compound	symmetry	case	method	remark	result
TiFePd2	I4/mmm	-	r2SCAN-L	-	DOS near E_F (about ±0.2 eV) 0.670 states/eV per atom; average Fermi velocity 3.761 10⁵ m/s; degree of spin polarisation around E_F -39.32 %; maximum atom-resolved spin moment 2.769 μB
NpPd2Si2	I4/mmm, #139	+3.6% (110) biaxial strain, out-of-plane dimension fixed	PBEsol	not the ground state	DOS near E_F (about ±0.2 eV) 1.823 states/eV per atom; degree of spin polarisation around E_F 62.54 %; maximum atom-resolved spin moment 3.527 μB; strain energy per atom 41.76 meV atom⁻¹; average in-plane stress (tensile positive) 10.37 GPa
tetragonal cesium superoxide	-	+2.4% (001) biaxial strain, out-of-plane dimension fixed	LAK	doubtful: the average over energy may be far from the value at the Fermi level itself, and can even change the other way	DOS near E_F (about ±0.2 eV) 2.313 states/eV per atom
Ag2Au2Ga	C2/c, #15	-	r2SCAN	-	DOS near E_F (about ±0.2 eV) 0.268 states/eV per atom
fcc Ir	Fm-3m	+4.5% shear strain between [110] and [001]	optB88-vdW	-	DOS near E_F (about ±0.2 eV) 0.997 states/eV per atom; average Fermi velocity 7.410 10⁵ m/s; strain energy per atom 23.31 meV atom⁻¹; tangential stress 10.90 GPa
NbPb2S5Se	P3m1	on the lattice of NbSn2S5Se	r2SCAN-L	-	DOS near E_F (about ±0.2 eV) 0.328 states/eV per atom
NbTeTi	P4/nmm, #129	-	rev-vdW-DF2	-	DOS near E_F (about ±0.2 eV) 0.828 states/eV per atom
AgAu	I41/amd, #141	I41/amd symmetry prior to optimization	PBEsol	-	DOS near E_F (about ±0.2 eV) 0.259 states/eV per atom; average Fermi velocity 12.22 10⁵ m/s; arithmetic mean of the Voigt and Reuss shear moduli 34.03 GPa; Young's modulus (Voigt–Reuss–Hill average) 94.72 GPa; c11 172.7 GPa; c12 127.2 GPa